According to optB88-vdW//rev-vdW-DF2, MoO₂ adsorbed on O-precovered (11.8 nm⁻²) Si-terminated Mo₃Si(110) (1.35 nm² of surface per periodic cell) (remark: the same calculation in rev-vdW-DF2 missed its lab check on clean surfaces; the surface itself rearranges; the layer rearranges into a higher form than its reference, and a lower one may exist; the layer has a lower arrangement that the search missed) has an adsorption energy (negative if bound) of -5.25 eV and a change in adsorption energy from the clean surface (positive if weaker) of 0.51 eV.